Simulation summary

PBEsol ΔSCF on r2SCAN+rVV10 geometries predicts that a surface Ti atom (bonded to 8 Si, and to Cl and Mo of the adsorbate; 0.1 Å above the adsorbate-free surface's top heavy atom) beside reacted MoOCl4 (split into Cl2Mo (on Si and Ti), O (on Si and Ti) and 2 × Cl (on Ti)) on clean (001) face of TiSi$_{2}$ in the C54 structure (areal coverage of 0.64 per square nanometer) (remark: its lab check passed, but had no case like this; the thin slab distorts; the surface is metastable, as it has a lower form; other products may be lower) has a Ti 2p3/2 relative binding energy (substrate line set to zero) of 0.63 eV. r2SCAN ΔSCF on r2SCAN+rVV10 geometries gives a surface Ti atom (bonded to 5 O, and to F of the adsorbate; 0.8 Å below the adsorbate-free surface's top heavy atom) beside intact adsorbed CHF3 on pristine anatase TiO$_{2}$(101) (areal coverage of 0.86 per square nanometer) (remark: its lab check passed, but had no case like this; less sure for a transition metal in a compound) a Ti 2p3/2 relative binding energy (substrate line set to zero) of -0.03 eV, an initial-state Ti 2p3/2 chemical shift referenced to the substrate signal of -0.28 eV and a core-hole screening contribution to the Ti 2p3/2 BE shift relative to the substrate signal of 0.25 eV. PBEsol ΔSCF on r2SCAN+rVV10 geometries gives a Ti atom (in Cl2Ti; bonded to 2 Cl, and to 3 Ta of the surface) of the adsorbed product of the step TiCl3* → TiCl2* + Cl* (earlier: TiCl4 dissociates at its bond to Cl) on bare Ta(110) surface (areal coverage of 0.81 per square nanometer) (remark: not checked against measurements; may be in another magnetic state; the product may have lower forms; less sure for a transition metal in a compound) a XPS chemical shift of Ti 2p3/2 vs. Ti bonded to 4 Cl in TiCl$_{4}$(g) (adsorbate-free surface work function added) of -6.23 eV. RPBE ΔSCF on r2SCAN+rVV10 geometries predicts that a Ti atom (in C4H12N2Ti; bonded to 2 N, and to 3 Ir of the surface) of the adsorbed product of the step Ti(NMe2)3* → Ti(NMe2)2* + NMe2* (earlier: Ti(NMe2)4 dissociates at its bond to NMe2) on bare Ir(111) (coverage 0.98 per nm²) (remark: not checked against measurements; the product may have lower forms; less sure for a transition metal in a compound) has a core-level Ti 2p3/2 binding-energy shift (relative to Ti bonded to 4 N in gaseous Ti(NMe2)4, after adding the adsorbate-free surface's work function) of -0.50 eV. PBEsol ΔSCF on r2SCAN+rVV10 geometries predicts that a surface Ti atom (bonded to 5 N, and to Br of the adsorbate; 0.1 Å above the adsorbate-free surface's top heavy atom; one of 2 alike) beside reacted Br2 (split into 2 × Br (on Ti)) on bare TiN(100) (coverage 0.86 per nm²) (remark: its lab check passed, but had no case like this; other products may be lower) has a Ti 2p3/2 relative binding energy (substrate line set to zero) of 0.40 eV. HSE06 ΔSCF on r2SCAN+rVV10 geometries gives a Ti atom (in Cl3Ti; bonded to 3 Cl, and to O of the surface) of the adsorbed product of the step O-H* + TiCl4 → O-TiCl3* + HCl on amorphous Al$_{2}$O$_{3}$ bearing 7.2 OH groups per square nanometer (areal coverage of 0.90 per square nanometer) (remark: not checked against measurements; one small patch, and a learned potential made the glass; the surface is metastable, as it has a lower form; the product may have lower forms; less sure, as electrons probably drifted into a level that the hole pulls down; less sure for a transition metal in a compound) an E$_{B}$(Ti 2p3/2) − E$_{B}$(Ti 2p3/2 of Ti bonded to 4 Cl in gas-phase TiCl$_{4}$) of -1.98 eV. PBEsol ΔSCF on r2SCAN+rVV10 geometries predicts that a Ti atom (in Cl2Ti; bonded to 2 Cl, and to 4 W of the surface) of the adsorbed product of the step TiCl3* → TiCl2* + Cl* (earlier: TiCl4 dissociates at its bond to Cl) on bare W(110) surface (areal coverage of 0.88 per square nanometer) (remark: not checked against measurements; the product may have lower forms; less sure for a transition metal in a compound) has a XPS chemical shift of Ti 2p3/2 vs. Ti bonded to 4 Cl in TiCl$_{4}$(g) (adsorbate-free surface work function added) of -5.68 eV. HSE06 ΔSCF on r2SCAN+rVV10 geometries predicts that a Ti atom (bonded to 4 O, and to O of the surface) of intact adsorbed Ti(OMe)4 on Si(100)-(2×1) slab with one OH at the same end of every dimer in a row and one H at the opposite end (areal coverage of 0.85 per square nanometer) (remark: not checked against measurements; the surface is metastable, as it has a lower form; at best metastable, as a reacted form is lower; less sure, as electrons probably drifted into a level that the hole pulls down; less sure for a transition metal in a compound) has a core-level Ti 2p3/2 binding-energy shift (relative to Ti bonded to 4 O in gaseous Ti(OMe)4) of -0.82 eV. r2SCAN ΔSCF on r2SCAN+rVV10 geometries gives a Ti atom (in C4H12N2Ti; bonded to 2 N, and to 2 O of the surface) of the adsorbed product of the step O-H* + O-Ti(NMe2)3* → (O)2Ti(NMe2)2* + HNMe2 (earlier: Ti(NMe2)4 binds at O-H and loses NMe2 as HNMe2) on hydroxylated hexagonal La2O3(0001), with 10.0 OH per nm² (coverage 0.83 per nm²) (remark: not checked against measurements; one of several forms of this termination; the surface is metastable, as it has a lower form; the product may have lower forms; a little less sure, as it converged slowly; less sure for a transition metal in a compound) a core-level Ti 2p3/2 binding-energy shift (relative to Ti bonded to 4 N in gaseous Ti(NMe2)4) of -0.97 eV and a final-state (screening) part of the Ti 2p3/2 shift (relative to Ti bonded to 4 N in gaseous Ti(NMe2)4) of -0.46 eV. r2SCAN ΔSCF on r2SCAN+rVV10 geometries predicts that a Ti atom (bonded to 4 Cl, and to As of the surface) of intact adsorbed TiCl4 on clean (110) surface of GaAs (areal coverage of 0.74 per square nanometer) (remark: not checked against measurements; less sure, as electrons probably drifted into a level that the hole pulls down; less sure for a transition metal in a compound) has an E$_{B}$(Ti 2p3/2) − E$_{B}$(Ti 2p3/2 of Ti bonded to 4 Cl in gas-phase TiCl$_{4}$) of -3.76 eV and a final-state relaxation contribution to the Ti 2p3/2 chemical shift from titanium bonded to 4 chlorine atoms in the free TiCl$_{4}$ molecule of -2.98 eV.